Relaxed structures from a DFT study of these cases:
- bis(ethylcyclopentadienyl)ruthenium adsorbed on a full inhibitor layer of 1,3-diisopropylimidazol-2-ylidene (bound by IiPr → IiPr*; 1.3 per nm²) on bare Cu(111)
- the reaction Ru(EtCp)2 → C14H17Ru* + H* (by C-H scission; Ru(EtCp)2 = bis(ethylcyclopentadienyl)ruthenium) at a full inhibitor layer of 1,3-diisopropylimidazol-2-ylidene (bound by IiPr → IiPr*; 1.3 per nm²) on bare Cu(111)
- the reaction Ru(EtCp)2 → Ru(EtCp)* + EtCp* (Ru(EtCp)2 = bis(ethylcyclopentadienyl)ruthenium) at a full inhibitor layer of 1,3-diisopropylimidazol-2-ylidene (bound by IiPr → IiPr*; 1.3 per nm²) on bare Cu(111)
- bis(ethylcyclopentadienyl)ruthenium adsorbed on a full inhibitor layer of 1,3-diisopropylimidazol-2-ylidene (bound by IiPr → IiPr*; 1.3 per nm²), less one molecule per cell, on bare Cu(111)
- the reaction Ru(EtCp)2 → Ru(EtCp)* + EtCp* (Ru(EtCp)2 = bis(ethylcyclopentadienyl)ruthenium) at a full inhibitor layer of 1,3-diisopropylimidazol-2-ylidene (bound by IiPr → IiPr*; 1.3 per nm²), less one molecule per cell, on bare Cu(111)

They can include metastable forms and reference structures, such as a clean host or a free molecule. Learned potentials proposed many of the starting structures, and made any amorphous part.

A slab (C23Cu108H34N2Ru), relaxed in r2SCAN+rVV10 with the first 54 atoms held:
168
Lattice="13.0813 0 0 -6.5407 11.3288 0 0 0 27.5" pbc="T T F"
Cu 2.907 0 6
Cu 7.267 0 6
Cu 11.628 0 6
Cu 0.727 1.259 6
Cu 5.087 1.259 6
Cu 9.448 1.259 6
Cu -1.454 2.518 6
Cu 2.907 2.518 6
Cu 7.267 2.518 6
Cu 0.727 3.776 6
Cu 5.087 3.776 6
Cu 9.448 3.776 6
Cu -1.454 5.035 6
Cu 2.907 5.035 6
Cu 7.267 5.035 6
Cu -3.634 6.294 6
Cu 0.727 6.294 6
Cu 5.087 6.294 6
Cu -1.454 7.553 6
Cu 2.907 7.553 6
Cu 7.267 7.553 6
Cu -3.634 8.811 6
Cu 0.727 8.811 6
Cu 5.087 8.811 6
Cu -5.814 10.07 6
Cu -1.453 10.07 6
Cu 2.907 10.07 6
Cu 1.454 0 8.055
Cu 5.814 0 8.055
Cu 10.174 0 8.055
Cu -0.727 1.259 8.055
Cu 3.634 1.259 8.055
Cu 7.994 1.259 8.055
Cu 1.454 2.518 8.055
Cu 5.814 2.518 8.055
Cu 10.174 2.518 8.055
Cu -0.727 3.776 8.055
Cu 3.634 3.776 8.055
Cu 7.994 3.776 8.055
Cu -2.907 5.035 8.055
Cu 1.454 5.035 8.055
Cu 5.814 5.035 8.055
Cu -0.727 6.294 8.055
Cu 3.634 6.294 8.055
Cu 7.994 6.294 8.055
Cu -2.907 7.553 8.055
Cu 1.454 7.553 8.055
Cu 5.814 7.553 8.055
Cu -5.087 8.811 8.055
Cu -0.727 8.811 8.055
Cu 3.634 8.811 8.055
Cu -2.907 10.07 8.055
Cu 1.454 10.07 8.055
Cu 5.814 10.07 8.055
Cu 8.725 0.015 10.139
Cu 2.172 1.246 10.097
Cu 6.533 1.247 10.098
Cu -0.01 2.5 10.094
Cu 4.354 2.505 10.103
Cu 8.725 2.474 10.139
Cu 2.172 3.765 10.099
Cu 6.54 3.76 10.099
Cu 10.9 3.757 10.088
Cu -0.004 5.022 10.091
Cu 4.353 5.024 10.099
Cu 8.709 5.023 10.084
Cu -2.19 6.28 10.092
Cu 2.169 6.282 10.092
Cu 6.53 6.284 10.098
Cu -0.014 7.534 10.092
Cu 4.352 7.54 10.096
Cu 8.709 7.54 10.095
Cu -2.191 8.794 10.095
Cu 2.169 8.798 10.082
Cu 6.535 8.797 10.098
Cu -4.375 10.05 10.091
Cu -0.004 10.057 10.09
Cu 4.359 10.061 10.092
Cu -2.188 11.316 10.097
Cu 6.528 11.316 10.098
Cu 10.861 1.243 10.163
Cu 0.713 1.236 12.132
Cu 5.08 1.235 12.134
Cu 2.892 2.504 12.122
Cu 7.25 2.5 12.136
Cu 11.634 2.504 12.132
Cu 0.714 3.762 12.136
Cu 5.082 3.774 12.133
Cu 9.441 3.772 12.069
Cu -1.454 5.029 12.117
Cu 2.894 5.026 12.134
Cu 7.255 5.024 12.129
Cu 0.716 6.277 12.142
Cu 5.077 6.281 12.145
Cu 9.437 6.287 12.125
Cu -1.465 7.53 12.144
Cu 2.895 7.525 12.126
Cu 7.257 7.534 12.146
Cu -3.647 8.788 12.143
Cu 0.709 8.781 12.113
Cu 5.084 8.785 12.133
Cu -1.466 10.036 12.125
Cu 2.909 10.037 12.074
Cu 7.257 10.046 12.148
Cu -3.655 11.29 12.109
Cu 0.704 11.306 12.116
Cu 5.085 11.301 12.149
Cu 9.434 1.245 12.591
H 9.785 3.733 13.988
H 2.448 10.118 13.997
H 2.691 2.04 14.289
H 4.829 0.382 14.463
C 9.388 1.26 14.595
C 3.601 2.224 14.856
H 3.172 5.199 14.921
C 4.721 1.335 14.968
C 9.751 3.728 15.09
H 7.641 4.202 15.138
C 2.462 10.127 15.099
H -1.178 3.579 15.223
H -1.809 5.23 15.201
H 8.719 5.603 15.158
H 3.464 8.236 15.184
H -3.089 8.269 15.228
H 0.899 8.662 15.182
H 4.562 9.619 15.198
H 0.314 10.328 15.2
N 9.54 2.323 15.446
H -4.565 10.222 15.434
N 9.228 0.203 15.451
C 8.583 4.588 15.537
H -2.091 9.684 15.548
C -1.983 4.222 15.586
H 1.896 4.237 15.627
C 3.605 9.248 15.573
C 1.096 9.663 15.573
C 3.819 3.352 15.712
C 2.933 4.554 15.782
C 5.634 1.908 15.906
C -2.855 9.03 15.976
H 6.582 1.487 16.209
C -4.103 9.82 16.344
C 5.077 3.142 16.363
H 8.513 4.635 16.627
H -1.945 4.261 16.678
H 3.646 9.193 16.664
H 1.035 9.626 16.664
C 9.28 0.598 16.767
C 9.477 1.934 16.763
H -2.422 8.529 16.845
H -4.846 9.139 16.78
H 0.869 0.897 16.948
Ru 3.716 1.485 16.872
H 5.534 3.809 17.077
C 3.059 5.359 17.067
H 2.356 6.194 17.069
H 4.064 5.773 17.178
C -3.873 10.947 17.306
C 1.781 0.727 17.504
H 9.574 2.632 17.576
H 2.637 11.234 17.582
H 2.857 4.732 17.939
C -2.791 11.11 18.233
H -1.948 10.444 18.338
C 2.306 1.559 18.538
H 1.857 2.465 18.915
C 3.53 0.975 18.988
H 4.168 1.36 19.769

A slab (C23Cu108H34N2Ru), relaxed in r2SCAN+rVV10 with the first 54 atoms held:
168
Lattice="13.0813 0 0 -6.5407 11.3288 0 0 0 27.5" pbc="T T F"
Cu 2.907 0 6
Cu 7.267 0 6
Cu 11.628 0 6
Cu 0.727 1.259 6
Cu 5.087 1.259 6
Cu 9.448 1.259 6
Cu -1.454 2.518 6
Cu 2.907 2.518 6
Cu 7.267 2.518 6
Cu 0.727 3.776 6
Cu 5.087 3.776 6
Cu 9.448 3.776 6
Cu -1.454 5.035 6
Cu 2.907 5.035 6
Cu 7.267 5.035 6
Cu -3.634 6.294 6
Cu 0.727 6.294 6
Cu 5.087 6.294 6
Cu -1.454 7.553 6
Cu 2.907 7.553 6
Cu 7.267 7.553 6
Cu -3.634 8.811 6
Cu 0.727 8.811 6
Cu 5.087 8.811 6
Cu -5.814 10.07 6
Cu -1.453 10.07 6
Cu 2.907 10.07 6
Cu 1.454 0 8.055
Cu 5.814 0 8.055
Cu 10.174 0 8.055
Cu -0.727 1.259 8.055
Cu 3.634 1.259 8.055
Cu 7.994 1.259 8.055
Cu 1.454 2.518 8.055
Cu 5.814 2.518 8.055
Cu 10.174 2.518 8.055
Cu -0.727 3.776 8.055
Cu 3.634 3.776 8.055
Cu 7.994 3.776 8.055
Cu -2.907 5.035 8.055
Cu 1.454 5.035 8.055
Cu 5.814 5.035 8.055
Cu -0.727 6.294 8.055
Cu 3.634 6.294 8.055
Cu 7.994 6.294 8.055
Cu -2.907 7.553 8.055
Cu 1.454 7.553 8.055
Cu 5.814 7.553 8.055
Cu -5.087 8.811 8.055
Cu -0.727 8.811 8.055
Cu 3.634 8.811 8.055
Cu -2.907 10.07 8.055
Cu 1.454 10.07 8.055
Cu 5.814 10.07 8.055
Cu 8.722 0.019 10.146
Cu 2.175 1.243 10.096
Cu 6.533 1.243 10.097
Cu -0.013 2.501 10.097
Cu 4.352 2.504 10.098
Cu 8.722 2.477 10.139
Cu 2.171 3.76 10.097
Cu 6.54 3.76 10.094
Cu 10.901 3.76 10.091
Cu -0.004 5.022 10.095
Cu 4.354 5.022 10.097
Cu 8.712 5.025 10.082
Cu -2.186 6.281 10.095
Cu 2.169 6.278 10.091
Cu 6.531 6.285 10.092
Cu -0.01 7.536 10.096
Cu 4.351 7.54 10.091
Cu 8.714 7.544 10.095
Cu -2.184 8.798 10.1
Cu 2.167 8.798 10.083
Cu 6.537 8.797 10.091
Cu -4.366 10.057 10.098
Cu -0.002 10.06 10.1
Cu 4.356 10.062 10.088
Cu -2.186 11.312 10.098
Cu 6.529 11.32 10.093
Cu 10.86 1.248 10.161
Cu 0.72 1.24 12.123
Cu 5.071 1.236 12.134
Cu 2.894 2.495 12.134
Cu 7.24 2.494 12.129
Cu 11.631 2.508 12.145
Cu 0.719 3.76 12.14
Cu 5.077 3.759 12.129
Cu 9.447 3.773 12.068
Cu -1.453 5.025 12.13
Cu 2.893 5.017 12.126
Cu 7.251 5.024 12.116
Cu 0.717 6.275 12.144
Cu 5.077 6.278 12.137
Cu 9.439 6.288 12.124
Cu -1.462 7.533 12.144
Cu 2.896 7.521 12.122
Cu 7.26 7.531 12.14
Cu -3.641 8.793 12.141
Cu 0.712 8.786 12.128
Cu 5.088 8.781 12.118
Cu -1.465 10.047 12.146
Cu 2.899 10.036 12.07
Cu 7.261 10.045 12.126
Cu -3.64 11.308 12.137
Cu 0.702 11.311 12.142
Cu 5.092 11.303 12.129
Cu 9.439 1.242 12.581
H 9.216 3.744 13.986
H 3.169 10.085 13.985
H 3.547 3.973 14.414
H 1.064 0.179 14.539
C 9.523 1.256 14.582
H 4.455 1.518 14.779
H -5.195 9.132 14.895
H 0.274 2.702 15.001
C 9.223 3.726 15.088
C 3.147 10.104 15.087
H 7.081 3.438 15.18
H -1.78 4.309 15.204
H 7.604 5.129 15.184
H -2.928 5.651 15.164
H 2.558 6.084 15.171
H 1.797 8.439 15.181
H 4.403 8.375 15.175
H 5.294 9.905 15.232
H 0.99 10.01 15.162
N 9.711 0.198 15.429
N 9.502 2.33 15.43
H 4.684 4.822 15.432
C 0.833 0.597 15.512
C 3.722 4.29 15.453
H -3.657 9.723 15.516
C 7.837 4.129 15.561
C 10.328 4.649 15.565
C 4.393 9.392 15.576
C 1.852 9.464 15.553
C 4.267 1.771 15.816
C 0.418 1.943 15.758
C -4.554 9.158 15.782
H 1.651 4.74 15.879
C 2.618 5.249 15.874
H -4.262 8.128 15.997
C 3.86 3.061 16.291
H 1.793 9.441 16.644
C 9.808 0.606 16.738
C 9.675 1.948 16.739
H 7.775 4.147 16.653
H -2.725 4.719 16.656
H 4.42 9.326 16.667
Ru 2.315 1.578 16.767
C -5.624 11.231 16.763
C 4.367 0.882 16.93
H 2.794 5.658 16.873
H -1.898 11.167 16.888
C -5.271 9.788 16.969
C 0.243 2.094 17.169
H 6.89 9.224 17.171
H 9.696 2.655 17.548
H 3.433 11.245 17.546
H -0.054 2.998 17.679
C 3.706 2.956 17.712
C 0.548 0.838 17.786
H -4.659 9.701 17.872
C 4.019 1.616 18.107
H 3.395 3.751 18.374
H 0.524 0.63 18.847
H 3.982 1.226 19.113

A slab (C9Cu108H16N2), relaxed in r2SCAN+rVV10 with the first 54 atoms held:
135
Lattice="13.0813 0 0 -6.5407 11.3288 0 0 0 25" pbc="T T F"
Cu 2.907 0 6
Cu 7.267 0 6
Cu 11.628 0 6
Cu 0.727 1.259 6
Cu 5.087 1.259 6
Cu 9.448 1.259 6
Cu -1.454 2.518 6
Cu 2.907 2.518 6
Cu 7.267 2.518 6
Cu 0.727 3.776 6
Cu 5.087 3.776 6
Cu 9.448 3.776 6
Cu -1.454 5.035 6
Cu 2.907 5.035 6
Cu 7.267 5.035 6
Cu -3.634 6.294 6
Cu 0.727 6.294 6
Cu 5.087 6.294 6
Cu -1.454 7.553 6
Cu 2.907 7.553 6
Cu 7.267 7.553 6
Cu -3.634 8.811 6
Cu 0.727 8.811 6
Cu 5.087 8.811 6
Cu -5.814 10.07 6
Cu -1.453 10.07 6
Cu 2.907 10.07 6
Cu 1.454 0 8.056
Cu 5.814 0 8.056
Cu 10.174 0 8.056
Cu -0.727 1.259 8.056
Cu 3.634 1.259 8.056
Cu 7.994 1.259 8.056
Cu 1.454 2.518 8.056
Cu 5.814 2.518 8.056
Cu 10.174 2.518 8.056
Cu -0.727 3.776 8.056
Cu 3.634 3.776 8.056
Cu 7.994 3.776 8.056
Cu -2.907 5.035 8.056
Cu 1.454 5.035 8.056
Cu 5.814 5.035 8.056
Cu -0.727 6.294 8.056
Cu 3.634 6.294 8.056
Cu 7.994 6.294 8.056
Cu -2.907 7.553 8.056
Cu 1.454 7.553 8.056
Cu 5.814 7.553 8.056
Cu -5.087 8.811 8.056
Cu -0.727 8.811 8.056
Cu 3.634 8.811 8.056
Cu -2.907 10.07 8.056
Cu 1.454 10.07 8.056
Cu 5.814 10.07 8.056
Cu 8.72 0.018 10.142
Cu 2.175 1.246 10.1
Cu 6.53 1.243 10.097
Cu -0.01 2.499 10.1
Cu 4.352 2.504 10.1
Cu 8.72 2.476 10.137
Cu 2.173 3.76 10.099
Cu 6.536 3.76 10.095
Cu 10.901 3.757 10.09
Cu -0.003 5.019 10.094
Cu 4.354 5.021 10.099
Cu 8.71 5.025 10.081
Cu -2.186 6.28 10.093
Cu 2.171 6.275 10.093
Cu 6.529 6.287 10.093
Cu -0.01 7.534 10.095
Cu 4.352 7.539 10.092
Cu 8.714 7.544 10.093
Cu -2.185 8.797 10.1
Cu 2.167 8.795 10.081
Cu 6.539 8.801 10.093
Cu -4.366 10.059 10.099
Cu -0.003 10.058 10.097
Cu 4.358 10.063 10.087
Cu -2.188 11.314 10.1
Cu 6.532 11.321 10.096
Cu 10.858 1.247 10.162
Cu 0.722 1.238 12.14
Cu 5.069 1.237 12.141
Cu -1.448 2.506 12.144
Cu 2.896 2.498 12.141
Cu 7.238 2.495 12.125
Cu 0.721 3.759 12.142
Cu 5.072 3.759 12.14
Cu 9.446 3.772 12.063
Cu -1.453 5.024 12.125
Cu 2.896 5.014 12.14
Cu 7.249 5.023 12.113
Cu 0.718 6.273 12.139
Cu 5.075 6.274 12.14
Cu 9.438 6.287 12.12
Cu -1.463 7.532 12.142
Cu 2.895 7.52 12.12
Cu 7.26 7.531 12.139
Cu -3.642 8.792 12.14
Cu 0.711 8.786 12.124
Cu 5.089 8.779 12.114
Cu -1.466 10.046 12.143
Cu 2.898 10.036 12.063
Cu 7.263 10.048 12.138
Cu -3.643 11.308 12.141
Cu 0.7 11.309 12.136
Cu 5.096 11.303 12.129
Cu 9.44 1.242 12.571
H 9.238 3.743 13.979
H 3.154 10.086 13.971
C 9.46 1.247 14.576
C 9.246 3.73 15.082
C 3.138 10.092 15.073
H 7.086 3.703 15.188
H -1.703 4.078 15.169
H 7.811 5.315 15.164
H -2.695 5.54 15.185
H 2.005 8.279 15.152
H 4.581 8.513 15.153
H 1.007 9.738 15.153
H 5.298 10.128 15.178
N 9.551 0.179 15.427
N 9.366 2.313 15.429
C 1.931 9.299 15.537
C 4.464 9.525 15.546
C 7.922 4.301 15.556
C 10.455 4.515 15.555
H 7.873 4.349 16.647
H -2.573 4.55 16.646
H 1.876 9.252 16.627
H 4.517 9.477 16.637
C 9.518 0.572 16.744
C 9.401 1.916 16.746
H 9.338 2.617 17.559
H 3.038 11.198 17.556
